cubic HfN in Fm-3m, No. 225, free-standing [100] nanowire (d = 0.44 nm), wire stoichiometry Hf3N3, 6 atoms in the 1D unit cell / PBEsol + non-self-consistent spin-orbit coupling on rescaled r²SCAN geometries (remark: run without spin, though it may be magnetic) / density of states at the Fermi level: 0.727 states/(eV atom)
CuAl2 in I4/mcm, randomly placed interstitial F atoms, 11.9 per 100 lattice sites / LDA on PBEsol geometries (remark: a cell changed shape, which a film might not allow) / density of states at the Fermi level: 0.26 states/(eV atom)
cubic AlNi in Pm-3m, No. 221, randomly distributed substitutional Ti on Al sites, 2.8 defects per 100 lattice sites, i.e. 6% of the Al sublattice / PBEsol / density of states at the Fermi level: 0.40 states/(eV atom)
cubic Cu in Fm-3m, No. 225, randomly distributed substitutional Rh on Cu sites, concentration of 2.9 per 100 host sites / r²SCAN on PBEsol geometries / density of states at the Fermi level: 0.29 states/(eV atom)